DFT results

We ran HSE on the (010) surface of Li2TlCl3 [Immm] (5.1 Å film) and found that its calculated electronic band gap is 5.49 eV.

When CaAuSb(10$\bar{1}$0) surface [P6$_3$mc, No. 186] (film 4.0 angstroms in thickness) is calculated with HSE, the calculated electronic band gap is 0.45 eV.

We ran r²SCAN on the (11-20) surface of SrPdSb [P63/mmc] (6.7 Å film) and found that its mean nearest-neighbour (NN) spacing is 2.832 Å, its film thickness measured between the outermost atomic centers is 4.682 Å and its minimum atomic pair distance r$_{min}$ is 2.547 Å.

When the (101) surface of MgNb2Rh3 [P4/mmm] (11.2 Å film) is calculated with vdW-DF3-opt2, the E$_{vac}$ − E$_F$ is 4.37 eV.